Simulation summary

Calculations on Gd3Y13O24 [P1] with r²SCAN (on a learned potential's structures, which DFT didn't relax again where its forces were small, with any size correction from that potential's own relaxations) (remark: here with no correction for the supercell's size) yield a migration barrier for interstitial Cu along the easiest path of 0.954 eV. Calculations on LaPO [P21/m] (ion: Cu, by: interstitial, directions: 1) with r²SCAN (on a learned potential's structures, which DFT didn't relax again where its forces were small, with any size correction from that potential's own relaxations) (remark: here with no correction for the supercell's size) yield a migration barrier for interstitial Cu along the easiest path of 0.365 eV. Calculations on MgTiN2 [R-3m] with r²SCAN (on a learned potential's structures, which DFT didn't relax again where its forces were small, with any size correction from that potential's own relaxations) (remark: here with no correction for the supercell's size) yield a migration barrier for interstitial Cu along the easiest path of 0.955 eV. With r²SCAN (on a learned potential's structures, which DFT didn't relax again where its forces were small, with any size correction from that potential's own relaxations), we obtain for orthorhombic perovskite praseodymium gallate a migration barrier for interstitial Cu along the easiest path of 0.549 eV. With r²SCAN (on a learned potential's structures, which DFT didn't relax again where its forces were small, with any size correction from that potential's own relaxations), we obtain for thortveitite-type scandium pyrogermanate [C2/m] (ion: Cu, by: interstitial, directions: 1) (remark: here with no correction for the supercell's size) a migration barrier for interstitial Cu along the easiest path of 0.56 eV. With r²SCAN+U (on a learned potential's structures, which DFT didn't relax again where its forces were small, with any size correction from that potential's own relaxations), we obtain for MgFeCrO4 [Imma] (ion: Cu, by: interstitial, directions: 1) a migration barrier for interstitial Cu along the easiest path of 0.77 eV. With r²SCAN (on a learned potential's structures, which DFT didn't relax again where its forces were small, with any size correction from that potential's own relaxations), we obtain for rubidium triborate [P212121] (remark: here with no correction for the supercell's size) a migration barrier for interstitial Cu along the easiest path of 1.02 eV. With r²SCAN (on a learned potential's structures, which DFT didn't relax again where its forces were small, with any size correction from that potential's own relaxations), we obtain for strontium gallate [P21/c] a migration barrier for interstitial Cu along the easiest path of 1.691 eV. Calculations on natroxalate (sodium oxalate) with r²SCAN+rVV10 (on a learned potential's structures, which DFT didn't relax again where its forces were small, with any size correction from that potential's own relaxations) yield a migration barrier for interstitial Cu along the easiest path of 0.497 eV. Calculations on In2Si2O7 [C2/m] with r²SCAN (on a learned potential's structures, which DFT didn't relax again where its forces were small, with any size correction from that potential's own relaxations) yield a migration barrier for interstitial Cu along the easiest path of 0.629 eV. With r²SCAN (on a learned potential's structures, which DFT didn't relax again where its forces were small, with any size correction from that potential's own relaxations), we obtain for perovskite lanthanum scandate a migration barrier for interstitial Cu along the easiest path of 0.408 eV. Calculations on Bi2GeO5 [Cmc21] with r²SCAN (on a learned potential's structures, which DFT didn't relax again where its forces were small, with any size correction from that potential's own relaxations) yield a migration barrier for interstitial Cu along the easiest path of 0.27 eV.